Computed values

When Cu on Ge's site in diamond-cubic Ge [Fd-3m] is calculated with G0W0@r2SCAN + r2SCAN relaxation energies (remark: an unsure finite-size correction; spin-orbit coupling matters here, and is left out; less sure for a partly filled d or f shell; a charge may not be stable; not converged with the cell's size; not checked against measurements), the ε(3-/2-) − Ev is 0.76 eV. When the Nb_C defect in 4H-carborundum (lattice site of multiplicity 2 and Wyckoff letter a, bonded to 4 Si, bond lengths averaging 1.89 Å) is calculated with DD-RSH-CAM (remark: less sure for a partly filled d or f shell; a charge may not be stable), the ε(0/+) − Ev is 2.63 eV, the Ec − ε(0/+) is 0.71 eV, the ε(-/0) − Ev is 2.75 eV and the Ec − ε(-/0) is 0.59 eV. When the Cl_i defect in indium(III) antimonide-I is calculated with DD-RSH-CAM + a hydrogenic model with r2SCAN's band mass (remark: an unsure finite-size correction; a lower state may be missing; spin-orbit coupling matters here, and is left out; this method missed its lab check), the ε(0/+) − Ev is 0.44 eV and the Ec − ε(0/+) is 0.00 eV. We ran HSE06 on freestanding GaS monolayer with one Ga vacancy (remark: such values missed their lab check) and found that its ε(2-/-) − Ev is 3.49 eV, its Ec − ε(2-/-) is -0.25 eV, its CTL (-1/-2) w.r.t. vacuum is -3.28 eV, its ε(-/+) − Ev is 0.98 eV, its Ec − ε(-/+) is 2.26 eV and its CTL (+1/-1) w.r.t. vacuum is -5.79 eV. We ran HSE06 on the Ir_Ti defect in rutile (titania) (remark: spin-orbit coupling matters here, and is left out; less sure for a partly filled d or f shell; the host's gap is unsure) and found that its ε(2+/3+) − Ev is 0.38 eV, its Ec − ε(2+/3+) is 3.03 eV, its ε(+/2+) − Ev is 1.00 eV, its Ec − ε(+/2+) is 2.41 eV, its ε(0/+) − Ev is 1.54 eV and its Ec − ε(0/+) is 1.87 eV. We ran DD-r2SCAN on the Zn_Si defect in beta-trisilicon tetranitride (net spin moment: 1 μB for charge +1, 2 μB for charge 0) (remark: the spin is unsure) and found that its ε(0/+) − Ev is 0.25 eV and its Ec − ε(0/+) is 6.70 eV. We ran HSE06 on the Ru_i defect in tetragonal barium titanium oxide [P4mm] (remark: the perfect host is probably unstable at 0 K; a lower state may be missing; less sure for a partly filled d or f shell; the host's gap is unsure; this method missed its lab check) and found that its ε(0/+) − Ev is 3.02 eV and its Ec − ε(0/+) is 0.35 eV. We ran HSE06 on N on O's site in amorphous InGaZnO4 (at an O site originally bonded to Ga at 1.86 Å, Zn at 1.97 Å, In at 2.21 Å) (remark: a learned potential made the glass; not checked against measurements, and a related check on crystals missed; one site in one model) and found that its ε(-/+) − Ev is 1.95 eV. When In on Sn's site in free-standing monolayer 1T-SnSe2 is calculated with HSE06 (remark: such values missed their lab check), the ε(-/+) − Ev is 0.64 eV, the Ec − ε(-/+) is 0.88 eV and the CTL (+1/-1) w.r.t. vacuum is -5.94 eV. We ran r2SCAN with HSE06 band edges on Mg on Ge's site in GeSi3 [P-4m2] (an ordered alloy) (remark: this method missed its lab check) and found that its ε(-/0) − Ev is 0.25 eV and its Ec − ε(-/0) is 0.68 eV. We ran r2SCAN+rVV10 + SOC on Na_W defect in a free-standing 2H-WS2 monolayer (remark: such values missed their lab check) and found that its ε(0/+) − Ev is -0.15 eV, its Ec − ε(0/+) is 1.86 eV, its CTL (+1/0) w.r.t. vacuum is -5.88 eV, its ε(-/0) − Ev is 0.83 eV, its Ec − ε(-/0) is 0.88 eV and its CTL (0/-1) w.r.t. vacuum is -4.90 eV. We ran r2SCAN+rVV10 on Si_Se defect in a free-standing 2H-WSe2 monolayer (remark: such values missed their lab check) and found that its ε(-/0) − Ev is 0.86 eV, its Ec − ε(-/0) is 0.85 eV, its CTL (0/-1) w.r.t. vacuum is -4.49 eV, its ε(2-/-) − Ev is 2.25 eV, its Ec − ε(2-/-) is -0.55 eV and its CTL (-1/-2) w.r.t. vacuum is -3.10 eV. We ran r2SCAN with HSE06 band edges on Al on Hf's site in HfO2 [P42/nmc] (remark: the host's gap may be too narrow; the carriers probably lie mostly on the host's atoms; this method missed its lab check) and found that its ε(-/+) − Ev is 1.36 eV and its Ec − ε(-/+) is 5.00 eV. We ran DD-r2SCAN on the O_i defect in α-aluminium oxide (energetically preferred configuration in each charge state) (remark: not checked against measurements) and found that its ε(2-/0) − Ev is 5.37 eV, its pressure coefficient of the (0/-2) charge transition level with respect to the valence band edge is 12 meV/GPa and its shift per unit pressure of the (0/-2) trap depth measured from the conduction band edge, EC − ET is 39 meV/GPa. When the Mo_Nb defect in ζ-niobia is calculated with HSE06 (remark: less sure for a partly filled d or f shell; a charge may not be stable; the host's gap is unsure), the ε(-/0) − Ev is 3.48 eV, the Ec − ε(-/0) is 0.69 eV, the ε(2-/-) − Ev is 3.49 eV, the Ec − ε(2-/-) is 0.68 eV, the ε(3-/2-) − Ev is 4.15 eV and the Ec − ε(3-/2-) is 0.02 eV. We ran r2SCAN+rVV10 with HSE06 band edges on the In_Mo defect in 2H-molybdenum(IV) selenide (remark: a charge may not be stable; this method missed its lab check) and found that its ε(2-/-) − Ev is 1.10 eV and its Ec − ε(2-/-) is 0.29 eV. We ran HSE06 on a vacancy of Se beside a vacancy of Se across the layer in free-standing monolayer 1T-ZrSe2 (remark: a shallow level, mostly set by the cell's size; depends on the cell's size; an unsure charge correction; such values missed their lab check) and found that its ε(+/2+) − Ev is 0.76 eV, its Ec − ε(+/2+) is 0.44 eV and its CTL (+2/+1) w.r.t. vacuum is -5.42 eV. When the Ru_Zr defect in monoclinic zirconium oxide [P21/c] is calculated with DD-RSH-CAM (remark: not converged with the cell's size; less sure for a partly filled d or f shell; a charge may not be stable; the carriers may be the host's own), the ε(3+/4+) − Ev is 0.21 eV and the Ec − ε(3+/4+) is 6.08 eV. When N on Si's site next to Sn on Si's site in diamond cubic Si [Fd-3m] (in its lowest form at each charge) is calculated with DD-r2SCAN, the ε(-/0) − Ev is 0.92 eV, the pressure coefficient of the (0/-1) charge transition level with respect to the valence band edge is -9 meV/GPa and the shift per unit pressure of the (0/-1) trap depth measured from the conduction band edge, EC − ET is -8 meV/GPa. When Sc on La's site in hexagonal La2O3 [P-3m1] (in its lowest form at each charge) is calculated with HSE06 (remark: not checked against measurements), the ε(0/+) − Ev is 0.57 eV, the pressure coefficient of the (+1/0) charge transition level with respect to the valence band edge is -15 meV/GPa and the shift per unit pressure of the (+1/0) trap depth measured from the conduction band edge, EC − ET is 21 meV/GPa. We ran r2SCAN+rVV10 on r2SCAN geometries on an interstitial Ca atom in amorphous hydrogenated silicon carbonitride, a-SiCN:H, containing 39 at.% H (lowest-energy site per supercell, averaged over supercells) (remark: not checked against measurements; the glass is a bond-switching model) and found that its ε(0/2+) − Ev is 1.56 eV. We ran r2SCAN+rVV10 with HSE06 band edges on the Cr_i defect in triclinic Ge4 S1 Se3 [P-1] (ordered alloy) (remark: a lower state may be missing; less sure for a partly filled d or f shell; a charge may not be stable) and found that its ε(2+/3+) − Ev is 0.07 eV and its Ec − ε(2+/3+) is 1.38 eV. We ran r2SCAN+rVV10 + SOC on Si interstitial inside the layer of free-standing monolayer 2H-MoTe2 (remark: such values missed their lab check) and found that its ε(0/+) − Ev is -0.31 eV, its Ec − ε(0/+) is 1.35 eV, its CTL (+1/0) w.r.t. vacuum is -5.25 eV, its ε(-/0) − Ev is 1.29 eV, its Ec − ε(-/0) is -0.25 eV and its CTL (0/-1) w.r.t. vacuum is -3.66 eV. We ran HSE06 on Bi_Se in a puckered SnSe single layer without substrate (remark: an unsure charge correction; such values missed their lab check) and found that its ε(+/2+) − Ev is -0.12 eV, its Ec − ε(+/2+) is 1.72 eV and its CTL (+2/+1) w.r.t. vacuum is -4.90 eV. When the B_i defect in 2H-molybdenum(IV) sulfide [P63/mmc] is calculated with r2SCAN+rVV10 with HSE06 band edges (remark: a lower state may be missing), the ε(-/+) − Ev is 0.68 eV and the Ec − ε(-/+) is 0.80 eV. We ran rev-vdW-DF2 on a single Cl atom adsorbed on free-standing pentagonal PdSe2 monolayer (remark: such values missed their lab check) and found that its ε(0/+) − Ev is -0.19 eV, its Ec − ε(0/+) is 1.58 eV, its CTL (+1/0) w.r.t. vacuum is -5.78 eV, its ε(-/0) − Ev is 0.86 eV, its Ec − ε(-/0) is 0.53 eV and its CTL (0/-1) w.r.t. vacuum is -4.74 eV. When the Cl_N defect in monoclinic Al7 N8 Sc1 [Cm] (atomically ordered alloy, substitution at the 2a Wyckoff site, 4 neighbouring Al atoms, average site–Al distance 1.94 Å) is calculated with HSE06 (remark: the host's gap may be too narrow), the ε(0/2+) − Ev is 4.75 eV and the Ec − ε(0/2+) is 0.63 eV. We ran DD-RSH-CAM on the As_Hf defect in 1T-hafnium disulphide [P-3m1] (remark: may be too shallow; a less sure level; this method missed its lab check) and found that its ε(-/0) − Ev is 0.51 eV and its Ec − ε(-/0) is 1.53 eV. We ran HSE06 on nitrogen incorporated in place of oxygen in an amorphous In-Zn-O network (In-to-Zn ratio of 5 to 1) (at the position of a host O atom formerly bound to In (2.06 Å), In (2.13 Å) and In (2.24 Å)) (remark: a learned potential made the glass; not checked against measurements, and a related check on crystals missed; one site in one model; includes a lasting rearrangement of the glass) and found that its ε(-/+) − Ev is 2.07 eV. When the Ru_Ga defect in wurtzite gallium(III) nitride is calculated with DD-RSH-CAM (remark: less sure for a partly filled d or f shell; a charge may not be stable; a lower state may be missing), the ε(2+/3+) − Ev is 0.20 eV and the Ec − ε(2+/3+) is 3.44 eV. We ran r2SCAN with HSE06 band edges on Mo on W's site in WO3 [P21/c] (remark: less sure for a partly filled d or f shell; the carriers may be the host's own; a charge may not be stable; the host's gap is unsure) and found that its ε(0/2+) − Ev is 0.65 eV and its Ec − ε(0/2+) is 2.46 eV. We ran G0W0@r2SCAN + r2SCAN relaxation energies on the As_O defect in triclinic hafnium zirconate (HfZrO4) [P-1] (ordered alloy, 2i site coordinated by 1 Hf, 2 Zr and 1 O, mean distance 2.20 Å) (remark: an unsure finite-size correction; the host's gap may be too narrow; not converged with the cell's size; not checked against measurements) and found that its ε(3+/5+) − Ev is 1.91 eV.